Calculated properties

## monoclinic TaPO (010) in P2₁/c, No. 14, 8.5 Å slab
DFT-PBE results
calculated VBM–CBM gap: 0.00 eV